Calculated properties

perovskite cell of 8 BaTiO3 units with co-substitution of 3 Ba by Y and 3 Ti by Al, one quasi-random cell, stress-free, space group P1, pseudocubic axes a ≤ b ≤ c by PBEsol on r2SCAN+rVV10 geometries (remark: not checked against measurements) => mean Born effective charge Z*_aa of Ti 5.85 e, mean Born effective charge Z*_bb of Ti 6.36 e, mean cc component of the Born effective charge tensor of Ti 6.23 e, mean Born effective charge Z*_aa of Al 3.94 e, mean Born effective charge Z*_bb of Al 3.32 e, mean cc component of the Born effective charge tensor of Al 3.30 e